Simulation summary

r2SCAN predicts that Al$_4$S$_2$TeSe$_3$ (P1) has a mean bond length at the Te site for 3-fold coordination of 2.619 angstrom.